Computed values

Formula	Symmetry	Case	Method	Result
LaNi2Bi2	P4/nmm	element: Ni	DFT (r2SCAN)	mean screening shift of the Ni 2p3/2 core level -0.06 eV
AlSbCl6	P6_3	-	r2SCAN+rVV10	frequency of the highest optical mode at q = 0 neglecting LO–TO splitting 492 1/cm; Raman scattering efficiency of the strongest peak in the 120–400 cm⁻¹ range 153.2 10⁻⁹ per cm and steradian; total Raman efficiency S_tot in the 120–400 cm⁻¹ window without LO lines 523.9 10⁻⁹ per cm and steradian; integrated intensity of the strongest Raman peak between 120 and 400 cm⁻¹ relative to the whole spectrum 26 %
RhTe	P63/mmc	-	r2SCAN, from the optical spectrum	conduction-electron plasma energy 5.71 eV
HfGe2O6	P-31m	-	hybrid DFT (HSE06)	computed smallest direct band-gap energy E_g,dir 6.06 eV
La3Cd2C	P4_132	-	DFT (r2SCAN)	ΔH_f -0.25 eV/atom
YCuSi	P6_3/mmc	-	linear response in PBEsol	electron-phonon coupling strength 0.33
NaZn4N3	R-3m	-	DFT (r2SCAN)	V/N 12.1 Å³/atom
ordered LiMgHg0.5Cd2.5	P4mm	-	DFT (r2SCAN)	ΔH_f -0.17 eV/atom
Cu2AuTaSe4	P-42m	-	DFT (r2SCAN)	net magnetization 0.00 Bohr magnetons per atom
Cd(HCO2)2	Imm2	-	hybrid DFT (HSE06)	computed VBM–CBM gap 5.53 eV
PtTiS4	P-3m1	-	r2SCAN+D4	theoretical density 5.26 g/cc; energy above the lowest-energy combination of other phases 8 meV per atom
Hf3Zr3NiTe2	P-62m	-	DFT (r2SCAN)	V/N 20.8 Å³/atom
Ca2SnCl6	P-31m	-	r2SCAN+rVV10	net magnetization 0.00 Bohr magnetons per atom
Hg2O	Cmcm	-	r2SCAN+rVV10	ΔH_f -0.26 eV/atom
Cs3HgCl5	I4/mcm	-	DFT (r2SCAN)	orientation-averaged dn/dp 44.17 10⁻³ per GPa; highest photoelastic stress coefficient 7.41 per TPa; highest AO figure of merit for longitudinal acoustic waves 34.55 10⁻¹⁵ s³/kg; maximum Brillouin figure of merit n⁷p²/(ρv) 256.5 10⁻⁹ m² s/kg
BaSrCaSeO6	F-43m	-	r2SCAN with independent particles and HSE06's gap, at 589 nm	Δn at 589 nm (for hν < direct E_g) 0.000; refractive index at 589 nm (for photon energies below the direct gap) 1.91